Simulation summary

Ba₂HOBr (space group P3m1, #156) by r²SCAN+rVV10 => in-plane (ab) hole effective mass 5.3 m0, effective mass of holes in the c direction 17 m0
NbBr3F6 (space group P-1) by r²SCAN+rVV10 => effective hole mass along a direction 5° from the a axis 2.5 m0, hole effective mass at 20° from [011] 12 m0, hole effective mass at 3° from [01−1] 31 m0
CeCuSbH (space group P3m1) by DFT-r2SCAN => in-plane (ab) hole effective mass 1.5 m0, effective mass of holes in the c direction 5.4 m0
In4(P2S6)3 (space group P21/c) by r²SCAN+rVV10 => effective hole mass parallel to b 0.79 m0, mh at 5° to [001] 0.90 m0, hole effective mass at 5° from the a* axis 11 m0
Na₃NpS₄ (space group P2/c, #13) by DFT-r2SCAN => effective mass of holes in the c direction 2.6 m0, effective hole mass parallel to b 4.5 m0
C12H22Si2 (space group P21/c) by r²SCAN+rVV10 => effective hole mass parallel to b 3.6 m0, valence-band hole effective mass at an angle of 6° to the reciprocal axis c* 4.4 m0, effective hole mass along a direction 6° from the a axis 12 m0
Sr₆Co₅O₁₅ (space group C2, #5) by r²SCAN+U => effective hole mass along a direction 2° from the a axis 20 m0, effective hole mass parallel to b 27 m0, valence-band hole effective mass at an angle of 2° to the reciprocal axis c* 48 m0
Cu5(SeO3)4Cl2 (space group P21/c) by DFT-r2SCAN => m*h,a 18 m0, effective hole mass parallel to b 36 m0
C₂₀H₁₇NO (space group P-1, #2) by r²SCAN+rVV10 => mh at 5° to [001] 5.7 m0, effective hole mass at 13 degrees from the direction perpendicular to the a–c plane 14 m0
NaCdVO₄ (space group Cmcm, #63) by DFT-r2SCAN => m*h,a 1.6 m0, effective mass of holes in the c direction 2.0 m0, effective hole mass parallel to b 2.0 m0
Zn8O2(BO3)3(OH)3 (space group R32) by DFT-r2SCAN => in-plane (ab) hole effective mass 9.7 m0, effective mass of holes in the c direction 11 m0
CsCoVF₆ (space group P-1, #2) by r²SCAN+U => mh at 4° to [001] 16 m0, hole effective mass at 4° from [1−10] 24 m0
SrGaBrCl₂ (space group P2₁/m, #11) by r²SCAN+rVV10 => effective hole mass along a direction 6° from the a axis 1.7 m0, valence-band hole effective mass at an angle of 6° to the reciprocal axis c* 2.6 m0, effective hole mass parallel to b 6.7 m0
C₁₂H₁₈Br₂N₂O₂ (space group P-1, #2) by r²SCAN+rVV10 => effective hole mass along a direction 20° from the a axis 6.3 m0, hole effective mass at 12° from [110] 30 m0
Tl2PuSbSe4 (space group P2/m) by r²SCAN+rVV10 => hole effective mass at 17° from [10−1] 4.3 m0, effective hole mass parallel to b 16 m0, hole effective mass at 12° from [101] 20 m0
InSbF₄ (space group P2₁/c, #14) by r²SCAN+rVV10 => effective hole mass parallel to b 2.1 m0, valence-band hole effective mass at an angle of 10° to the reciprocal axis c* 4.7 m0, effective hole mass along a direction 10° from the a axis 11 m0